La2Pt2O7 (space group Fd-3m)
functional: r²SCAN
formation energy: -2.13 eV per atom

Bi4As2S3 (space group P-3m1)
functional: SevenNet-l3i5+D3(BJ) (machine-learned potential)
formation energy: -0.25 eV per atom

CuInTe2 (space group I-42d)
functional: mBEEF
formation energy: -0.36 eV per atom
observed: formation enthalpy = -107.1 kJ/mol

Zr3PdSi3 (space group C2/m)
functional: PBEsol
formation energy: -1.02 eV per atom

NiAl2Cu3 (space group Pmmm)
functional: HSE06
formation energy: -0.34 eV per atom

V2Zr2S5Se3 (space group Pm)
functional: rev-vdW-DF2
formation energy: -1.17 eV per atom

Ca2Al2S2Se3 (space group P-3m1)
functional: HSE06+D3(BJ)
remark: doubtful: it includes the strain energy of another functional's geometry
formation energy: -1.64 eV per atom

Ga2AlAs2Sb (space group P3m1)
functional: PET-OMAD-S (machine-learned potential)
formation energy: -0.24 eV per atom